At the PBEsol level, LaRu2GeP (I4mm) (remark: without LO-TO splitting) shows a top zone-centre optical mode of 368 cm-1.
According to PBEsol, RhPd3As8 (R-3) (remark: without LO-TO splitting) has a top zone-centre optical mode of 260 cm-1.